First-principles data

Q: What does vdW-DF-cx give for a (11-20) slab of F₆SrVZn [P312] (8.1 Å film) (remark: doubtful: it includes the strain energy of another functional's geometry)?
A: The E_surf is 0.84 J/m^2.

Q: What does BEEF-vdW give for a (110) slab of CaSc₄Zn₅ [P4/mmm] (9.5 Å film) (remark: doubtful: it includes the strain energy of another functional's geometry)?
A: The E_surf is 1.13 J/m^2.

Task: estimate the PET-OMat-S (machine-learned potential) result for a (100) slab of In₂LaMgZn [I-4m2] (9.0 Å film).
Answer: E_surf 0.77 J/m^2

Task: estimate the HISS result for a (110) slab of LaZn₄ [Cmcm] (5.3 Å film) (remark: doubtful: it includes the strain energy of another functional's geometry).
Answer: E_surf 1.04 J/m^2

Q: What does HSE06 give for a (110) slab of S₅Sc₆ [C2/m] (5.2 Å film) (remark: doubtful: it includes the strain energy of another functional's geometry)?
A: The E_surf is 1.14 J/m^2.

Q: What does r2SCAN give for a (11-20) slab of AgF₂H [R-3m] (5.5 Å film)?
A: The E_surf is 0.26 J/m^2.

Q: What does r2SCAN give for a (111) slab of BIr₆Sc₂ [Fm-3m] (13.8 Å film)?
A: The E_surf is 2.59 J/m^2.

Q: What does r²SCAN+SOC give for the (100) surface of BaIrGe [P4/nmm] (6.3 Å film) (remark: doubtful: it includes the strain energy of another functional's geometry)?
A: The E_surf is 0.79 J/m^2.

Task: estimate the HSE06 result for a (11-20) slab of La₂ScY [R3m] (3.5 Å film) (remark: doubtful: it includes the strain energy of another functional's geometry).
Answer: E_surf 0.96 J/m^2

Q: What does MACE-MPA-0 (machine-learned potential) give for a (010) slab of iron dinitride [Pnnm] (9.1 Å film)?
A: The E_surf is 1.17 J/m^2.

Task: estimate the LDA result for a (100) slab of As₂In₅PSb₂ [Imm2] (6.6 Å film) (remark: doubtful: it includes the strain energy of another functional's geometry).
Answer: E_surf 0.62 J/m^2

Task: estimate the PBEsol result for a (100) slab of MnS₃Zr [P2₁/m] (13.9 Å film).
Answer: E_surf 0.89 J/m^2